Calculated properties

| crystal | system | method | remark | log10 of the effective first-order rate constant in s⁻¹ for 100 Pa of coreactant at 200 °C | log10 of the effective first-order rate constant in s⁻¹ for 100 Pa of coreactant at 300 °C | log10 of the effective first-order rate constant in s⁻¹ for 100 Pa of coreactant at 400 °C |
|---|---|---|---|---|---|---|
| the gas-phase reaction SbBr3 + HF → SbFBr2 + HBr | - | transition-state theory on r²SCAN-D4//PBE0-D3(BJ) | not checked against measurements; the barrier from the reactants' complex may be much higher | -1.6 | -0.8 | -0.2 |
| the gas-phase reaction RhCp(CO)2 + H2 → RhH(CO)2 + CpH | - | transition-state theory on r²SCAN-D4//PBE0-D3(BJ) | not checked against measurements; the saddle lies below the separated products; oxidative addition wasn't searched | -10.7 | -8.2 | -6.4 |
| the gas-phase reaction Ga(NEt2)3 + NH3 → Ga(NH2)(NEt2)2 + HNEt2 | - | transition-state theory on r²SCAN-D4//PBE0-D3(BJ) | not checked against measurements; the saddle lies below the separated products; the reactants first form a complex; the barrier from the reactants' complex may be much higher | 3.0 | 2.8 | 2.6 |
| gas-phase reaction BH3 + NH3 → BH2(NH2) + H2 | - | transition-state theory on ωB97M(2)//PBE0-D3(BJ) | not checked against measurements; the barrier from the reactants' complex may be much higher | -0.8 | -0.1 | 0.4 |
| gas-phase reaction Si(NCO)4 + H2O → Si(NCO)3(OH) + HNCO | - | transition-state theory on PBE0-D3(BJ) | not checked against measurements; the barrier from the reactants' complex may be much higher | -9.1 | -7.1 | -5.7 |
| gas-phase reaction Ta(NtBu)(NMe2)3 + H2 → Ta(NtBu)H(NMe2)2 + HNMe2 | - | transition-state theory on PBE0-D3(BJ) | not checked against measurements | -6.4 | -4.6 | -3.3 |
| the gas-phase reaction CoI2 + SiH4 → CoHI + SiH3I | - | transition-state theory on ωB97M(2)//PBE0-D3(BJ) | not checked against measurements; the saddle lies below the separated products; spin-orbit coupling is treated only roughly; oxidative addition wasn't searched | -5.6 | -3.9 | -2.7 |
| gas-phase reaction Rh(EtCp)(chd) + NH3 → Rh(NH2)(chd) + EtCpH | chd: 1,3-cyclohexadiene | transition-state theory on CCSD(T)//PBE0-D3(BJ) | not checked against measurements; the saddle lies below the separated products; the barrier from the reactants' complex may be much higher | -16.9 | -13.6 | -11.2 |
| gas-phase reaction WCp2H2 + H2O → WCpH2(OH) + CpH | - | transition-state theory on CCSD(T)//PBE0-D3(BJ) | not checked against measurements; the barrier from the reactants' complex may be much higher | -17.5 | -14.0 | -11.6 |
| gas-phase reaction Y(iPr-amd)3 + H2O → Y(OH)(iPr-amd)2 + HiPr-amd | iPr-amd: N,N'-diisopropylacetamidinato | transition-state theory on ωB97M(2)//PBE0-D3(BJ) | not checked against measurements; the saddle lies below the separated products; the reactants first form a complex; the barrier from the reactants' complex may be much higher | 5.1 | 5.3 | 4.7 |
| gas-phase reaction SiMe(NMe2)3 + NH3 → SiMe(NH2)(NMe2)2 + HNMe2 | - | transition-state theory on PBE0-D3(BJ) | not checked against measurements; the barrier from the reactants' complex may be much higher | -14.5 | -11.6 | -9.6 |
| gas-phase reaction GaEt3 + HF → GaEt2F + C2H6 | - | transition-state theory on ωB97M(2)//PBE0-D3(BJ) | not checked against measurements; the barrier from the reactants' complex may be much higher | 1.1 | 1.4 | 1.7 |
| gas-phase reaction Si(nPr)(OMe)3 + H2O → Si(OH)(OMe)3 + C3H8 | - | transition-state theory on r²SCAN-D4//PBE0-D3(BJ) | not checked against measurements; the barrier from the reactants' complex may be much higher | -15.5 | -12.6 | -10.5 |
| gas-phase reaction TiCp2Cl2 + H2O → TiCp2Cl(OH) + HCl | - | transition-state theory on CCSD(T)//PBE0-D3(BJ) | not checked against measurements; the barrier from the reactants' complex may be much higher | -8.4 | -6.6 | -5.3 |
| gas-phase reaction BBr3 + HF → BFBr2 + HBr | - | transition-state theory on r²SCAN-D4//PBE0-D3(BJ) | not checked against measurements; the barrier from the reactants' complex may be much higher | -1.5 | -0.7 | -0.1 |
| gas-phase reaction Ir(Me-amd)3 + H2O → Ir(OH)(Me-amd)2 + HMe-amd | Me-amd: N,N'-dimethylacetamidinato | transition-state theory on ωB97M(2)//PBE0-D3(BJ) | not checked against measurements; the saddle lies below the separated products; the barrier from the reactants' complex may be much higher | -6.1 | -4.8 | -3.9 |